DFT results

Rb2NaP (rubidium sodium phosphide) (space group P6_3/mmc) / DFT-PBEsol / formation energy -0.24 eV per atom
intermetallic Ta2V3Cr (space group R-3m) / DFT-HSE06 (remark: without LO-TO splitting) / highest Γ-point phonon frequency 391 cm⁻¹
wolframite-type ScTaO4, -0.75% biaxial strain in the (010) plane / HSE12s / softest optical mode frequency at q = 0 (negative if unstable) 124.2 cm⁻¹
Nb3S5Se (space group P3m1) / rVV10 / single-crystal elastic constant C33 53.06 GPa / single-crystal elastic constant C44 8.97 GPa / νH 0.287